Relaxed structures from a DFT study of these cases:
- cleavage on the (001) plane of TiGe2 (Fddd); C54 structure, axes b < a < c, cut between atomic planes 2.19 Å apart, with Ti and Ge outermost on both sides
- the (001) surface of TiGe2 (Fddd); C54 structure, axes b < a < c, cut between atomic planes 2.19 Å apart, with Ti and Ge outermost on both sides

They can include metastable forms, forms that only their symmetry keeps from distorting, and reference structures, such as a clean host or a free molecule. Many lattices were held, and may come from another functional. Learned potentials proposed many of the starting structures, and made any amorphous part.

The crystal (TiGe2), relaxed in r2SCAN with the lattice free:
{"group": "Fddd", "origin": 2, "cell": {"a": 5.039, "b": 8.626, "c": 8.742}, "sites": [["Ge", "16f", 0.125, 0.2935, 0.125], ["Ti", "8b", 0.125, 0.125, 0.625]]}

A slab (16 Ge and 8 Ti atoms), relaxed in r2SCAN with the first 9 atoms held:
24
Lattice="4.9952 0 0 2.4535 4.3511 0 0 0 30" pbc="T T F"
Ge 3.752 0.733 12.807
Ti 1.227 2.176 12.807
Ge 3.696 3.618 12.807
Ge 1.255 0.733 14.992
Ti 3.724 2.176 14.992
Ge 6.194 3.618 14.992
Ti 2.498 0 17.178
Ge 4.967 1.443 17.178
Ge 2.482 2.909 17.178
Ge 1.141 0.499 6.173
Ti 3.521 2.069 6.373
Ge 4.976 1.42 8.319
Ge 2.396 2.998 8.397
Ti 4.949 4.336 8.448
Ti 0.009 0.015 10.63
Ge 2.479 1.478 10.586
Ge 4.978 2.897 10.611
Ti 0.003 0.001 19.325
Ge 2.459 1.396 19.409
Ge 4.99 2.957 19.41
Ge 3.846 0.78 21.565
Ti 1.226 2.17 21.593
Ge 3.613 3.547 21.579
Ge 2.465 0.074 23.425

A slab (16 Ge and 8 Ti atoms), relaxed in r2SCAN with the first 6 atoms held:
24
Lattice="4.9952 0 0 2.4535 4.3511 0 0 0 27.8" pbc="T T F"
Ge 1.255 0.733 12.807
Ti 3.725 2.176 12.807
Ge 6.194 3.618 12.807
Ti 2.498 0 14.992
Ge 4.967 1.443 14.992
Ge 2.482 2.909 14.992
Ge 5.023 1.354 6.117
Ge 2.427 2.996 6.118
Ti 2.496 0.003 6.307
Ge 2.475 1.507 8.383
Ge 4.973 2.846 8.382
Ti 4.995 0.001 8.476
Ge 3.739 0.73 10.628
Ti 6.222 2.177 10.629
Ge 3.711 3.624 10.627
Ge 2.484 1.447 17.171
Ge 4.965 2.904 17.172
Ti 2.454 4.35 17.17
Ti 1.227 2.175 19.323
Ge 3.747 0.669 19.416
Ge 3.702 3.682 19.418
Ti 3.726 2.173 21.493
Ge 1.199 0.823 21.683
Ge 6.249 3.531 21.681

The crystal (TiGe2), relaxed in PBEsol with the lattice free:
{"group": "Fddd", "origin": 2, "cell": {"a": 5.001, "b": 8.536, "c": 8.723}, "sites": [["Ge", "16f", 0.125, 0.2939, 0.125], ["Ti", "8b", 0.125, 0.125, 0.625]]}

The crystal (TiGe2), relaxed in RPBE with the lattice free:
{"group": "Fddd", "origin": 2, "cell": {"a": 5.122, "b": 8.747, "c": 8.881}, "sites": [["Ge", "16f", 0.125, 0.2944, 0.125], ["Ti", "8b", 0.125, 0.125, 0.625]]}

A slab (32 Ge and 16 Ti atoms), relaxed in r2SCAN with the first 12 atoms held:
48
Lattice="4.9952 0 0 -0.0882 8.7023 0 0 0 27.8" pbc="T T F"
Ge 1.255 0.733 12.807
Ti 3.724 2.176 12.807
Ge 1.199 3.618 12.807
Ge 3.708 5.084 12.807
Ti 1.183 6.527 12.807
Ge 3.652 7.969 12.807
Ti 2.498 0 14.992
Ge 4.967 1.443 14.992
Ge 2.482 2.909 14.992
Ti -0.044 4.351 14.992
Ge 2.425 5.794 14.992
Ge -0.06 7.26 14.992
Ge 0.038 1.359 6.108
Ge 2.416 2.992 6.108
Ge 2.491 5.711 6.108
Ge 4.869 7.343 6.108
Ti 2.498 0 6.305
Ti -0.044 4.351 6.305
Ge 2.477 1.51 8.371
Ge -0.023 2.842 8.371
Ge 4.93 5.861 8.371
Ge 2.43 7.193 8.371
Ti 0 0 8.466
Ti 2.453 4.351 8.466
Ge 3.739 0.73 10.623
Ti 1.227 2.176 10.63
Ge 3.71 3.621 10.623
Ge 1.197 5.081 10.623
Ti 3.68 6.527 10.63
Ge 1.168 7.972 10.623
Ti 0 0 17.169
Ge 2.483 1.446 17.176
Ge -0.03 2.905 17.176
Ti 2.453 4.351 17.169
Ge -0.058 5.797 17.176
Ge 2.424 7.256 17.176
Ti 1.227 2.176 19.333
Ti 3.68 6.527 19.333
Ge 3.745 0.666 19.428
Ge 3.703 3.685 19.428
Ge 1.204 5.017 19.428
Ge 1.162 8.036 19.428
Ti 3.724 2.176 21.494
Ti 1.183 6.527 21.494
Ge 1.189 0.816 21.691
Ge 1.265 3.535 21.691
Ge 3.642 5.167 21.691
Ge 3.718 7.886 21.691

A slab (32 Ge and 16 Ti atoms), relaxed in r2SCAN with the first 12 atoms held:
48
Lattice="4.9952 0 0 -0.0882 8.7023 0 0 0 27.8" pbc="T T F"
Ge 1.256 0.731 12.807
Ti 3.725 2.174 12.807
Ge 1.2 3.616 12.807
Ge 3.709 5.082 12.807
Ti 1.184 6.525 12.807
Ge 3.653 7.967 12.807
Ge 4.968 1.441 14.992
Ge 2.483 2.907 14.992
Ti -0.043 4.349 14.992
Ge 2.426 5.792 14.992
Ge -0.059 7.258 14.992
Ti 2.41 8.7 14.992
Ge 2.382 3.516 5.844
Ge 0.091 0.914 5.898
Ge 2.441 6.013 6.093
Ge -0.063 7.09 6.121
Ti 2.569 0.003 6.316
Ti 4.897 4.367 6.299
Ge 2.465 1.531 8.347
Ge -0.004 2.827 8.323
Ti 2.458 4.403 8.428
Ge -0.055 5.82 8.43
Ge 2.432 7.238 8.437
Ti -0.083 8.654 8.45
Ge 3.718 0.743 10.591
Ti 1.224 2.174 10.613
Ge 3.731 3.614 10.585
Ge 1.219 5.064 10.626
Ge 1.152 7.981 10.633
Ti 3.685 6.526 10.658
Ti 2.45 4.348 17.141
Ge 2.506 1.428 17.208
Ge -0.012 2.893 17.166
Ge 4.917 5.81 17.173
Ge 2.404 7.26 17.214
Ti -0.084 8.7 17.186
Ti 1.223 2.22 19.349
Ge 3.704 3.636 19.362
Ge 1.195 5.054 19.369
Ti 3.678 6.471 19.371
Ge 3.759 0.641 19.452
Ge 1.144 8.047 19.476
Ti 3.654 2.169 21.483
Ti 1.239 6.507 21.5
Ge 1.204 3.784 21.678
Ge 3.694 4.861 21.706
Ge 1.138 1.258 21.901
Ge 3.754 7.358 21.955

A slab (32 Ge and 16 Ti atoms), relaxed in r2SCAN with the first 12 atoms held:
48
Lattice="2.4535 4.3511 0 -7.5369 4.3511 0 0 0 27.8" pbc="T T F"
Ti -1.271 2.176 12.807
Ge -3.797 3.618 12.807
Ge 1.199 3.618 12.807
Ge -6.282 5.084 12.807
Ge -1.287 5.084 12.807
Ti -3.813 6.527 12.807
Ge -0.028 1.443 14.992
Ge -2.514 2.909 14.992
Ti -5.039 4.351 14.992
Ti -0.044 4.351 14.992
Ge -2.57 5.794 14.992
Ge -5.055 7.26 14.992
Ge 0.045 1.33 6.089
Ge -2.586 3.021 6.089
Ge -2.497 5.681 6.089
Ge -5.128 7.372 6.089
Ti -5.039 4.351 6.293
Ti -0.044 4.351 6.293
Ge -2.529 1.495 8.365
Ge -0.013 2.856 8.365
Ge -5.07 5.846 8.365
Ge -2.555 7.207 8.365
Ti 0 0 8.469
Ti -2.542 4.351 8.469
Ge -1.267 0.734 10.613
Ti -3.768 2.176 10.614
Ti 1.227 2.176 10.614
Ge -1.275 3.617 10.613
Ge -3.809 5.085 10.613
Ge -3.816 7.968 10.613
Ti 0 0 17.185
Ge -5.035 2.909 17.186
Ge -0.04 2.909 17.186
Ti -2.542 4.351 17.185
Ge -5.043 5.793 17.186
Ge -0.048 5.793 17.186
Ti -3.768 2.176 19.33
Ti 1.227 2.176 19.33
Ge -6.297 3.671 19.434
Ge -1.302 3.671 19.434
Ge -3.781 5.032 19.434
Ge 1.214 5.032 19.434
Ti -1.271 2.176 21.506
Ti -3.813 6.527 21.506
Ge -3.724 3.506 21.71
Ge 1.271 3.506 21.71
Ge -6.355 5.197 21.71
Ge -1.36 5.197 21.71

A slab (32 Ge and 16 Ti atoms), relaxed in r2SCAN with the first 12 atoms held:
48
Lattice="2.4535 4.3511 0 -7.5369 4.3511 0 0 0 27.8" pbc="T T F"
Ti -1.27 2.175 12.807
Ge -3.796 3.618 12.807
Ge 1.199 3.618 12.807
Ge -6.281 5.084 12.807
Ge -1.286 5.084 12.807
Ti -3.812 6.526 12.807
Ge -0.028 1.442 14.992
Ge -2.513 2.908 14.992
Ti -5.039 4.351 14.992
Ti -0.044 4.351 14.992
Ge -2.569 5.793 14.992
Ge -5.055 7.259 14.992
Ge 0.082 1.251 6.054
Ge -2.506 2.654 6.137
Ge -2.577 6.047 6.137
Ge -5.165 7.45 6.054
Ti -0.125 4.313 6.335
Ti -4.958 4.388 6.335
Ti -2.541 4.351 8.332
Ge -0.011 2.825 8.38
Ge -4.984 2.923 8.418
Ge -0.098 5.778 8.418
Ge -5.072 5.876 8.38
Ti 0.001 -0.001 8.481
Ge -1.259 0.729 10.63
Ti -3.768 2.175 10.628
Ti 1.227 2.175 10.624
Ge -1.296 3.622 10.575
Ge -3.786 5.079 10.575
Ge -3.823 7.972 10.63
Ti 0.001 -0.001 17.171
Ge -5.027 2.905 17.169
Ge -0.018 2.903 17.224
Ti -2.541 4.351 17.174
Ge -5.065 5.798 17.224
Ge -0.055 5.797 17.169
Ti -3.768 2.175 19.318
Ge -1.216 0.748 19.381
Ge -1.303 3.701 19.419
Ge -3.779 5 19.419
Ge -3.867 7.953 19.381
Ti 1.227 2.175 19.467
Ti -1.189 2.212 21.464
Ti -3.893 6.489 21.464
Ge -3.686 3.427 21.745
Ge 1.192 3.871 21.662
Ge -6.274 4.83 21.662
Ge -1.396 5.274 21.745

A slab (32 Ge and 16 Ti atoms), relaxed in r2SCAN with the first 12 atoms held:
48
Lattice="2.5417 -4.3511 0 7.4487 4.3511 0 0 0 27.8" pbc="T T F"
Ti 1.271 -2.176 12.807
Ge 3.74 -0.733 12.807
Ge 1.255 0.733 12.807
Ge 6.25 0.733 12.807
Ti 3.724 2.176 12.807
Ge 6.194 3.618 12.807
Ge 2.514 -2.909 14.992
Ge 5.023 -1.443 14.992
Ti 2.498 0 14.992
Ti 7.493 0 14.992
Ge 4.967 1.443 14.992
Ge 7.477 2.909 14.992
Ge 2.56 -3.028 6.094
Ge 4.977 -1.323 6.094
Ge 5.013 1.323 6.094
Ge 7.43 3.028 6.094
Ti 2.498 0 6.302
Ti 7.493 0 6.302
Ge 5.014 -2.853 8.373
Ge 2.523 -1.498 8.373
Ge 7.467 1.498 8.373
Ge 4.977 2.853 8.373
Ti 0 0 8.477
Ti 4.995 0 8.477
Ti 3.768 -2.176 10.623
Ge 1.27 -0.728 10.62
Ge 6.265 -0.728 10.62
Ge 3.726 0.728 10.62
Ge 8.721 0.728 10.62
Ti 6.222 2.176 10.623
Ge 2.499 -1.448 17.179
Ge 7.494 -1.448 17.179
Ti 0 0 17.176
Ti 4.995 0 17.176
Ge 2.496 1.448 17.179
Ge 7.492 1.448 17.179
Ti 3.768 -2.176 19.322
Ti 6.222 2.176 19.322
Ge 1.245 -0.678 19.426
Ge 6.241 -0.678 19.426
Ge 3.75 0.678 19.426
Ge 8.745 0.678 19.426
Ti 1.271 -2.176 21.497
Ti 3.724 2.176 21.497
Ge 3.75 -3.499 21.705
Ge 3.787 -0.852 21.705
Ge 6.204 0.852 21.705
Ge 6.24 3.499 21.705

A slab (32 Ge and 16 Ti atoms), relaxed in r2SCAN with the first 12 atoms held:
48
Lattice="2.5417 -4.3511 0 7.4487 4.3511 0 0 0 27.8" pbc="T T F"
Ge 3.796 -3.617 12.807
Ti 1.27 -2.174 12.807
Ti 6.265 -2.174 12.807
Ge 3.74 -0.732 12.807
Ge 8.735 -0.732 12.807
Ge 6.249 0.734 12.807
Ge 2.513 -2.908 14.993
Ge 5.023 -1.441 14.993
Ti 2.497 0.001 14.993
Ti 7.492 0.001 14.993
Ge 4.966 1.444 14.993
Ge 7.476 2.91 14.993
Ge 5.028 0.258 5.598
Ge 4.055 -1.936 5.727
Ge 7.172 3.261 5.843
Ti 2.217 -0.042 6.335
Ge 1.79 -2.933 6.373
Ti 6.599 -1.825 6.468
Ge 6.205 2.256 7.969
Ge 5.065 -2.786 8.341
Ti 4.851 -0.043 8.34
Ge 2.488 -1.473 8.436
Ti 2.702 -4.256 8.538
Ge 7.453 0.021 8.548
Ti 3.772 -2.183 10.61
Ge 1.277 -0.756 10.641
Ge 6.156 -0.74 10.628
Ge 3.8 0.799 10.56
Ti 6.266 2.205 10.648
Ge 8.834 0.739 10.669
Ge 7.376 1.439 17.131
Ge 2.607 -1.434 17.172
Ge 7.485 -1.417 17.159
Ti 4.99 0.009 17.189
Ge 2.42 1.378 17.239
Ti 7.403 4.324 17.152
Ge 1.309 -2.195 19.251
Ti 6.06 2.082 19.262
Ge 6.274 -0.7 19.364
Ti 3.911 -2.13 19.459
Ge 3.697 0.613 19.459
Ge 7.464 4.273 19.831
Ti 2.163 -0.348 21.332
Ge 6.972 0.759 21.426
Ti 4.003 2.22 21.465
Ge 6.497 3.268 21.957
Ge 4.707 -0.237 22.073
Ge 3.734 -2.432 22.201
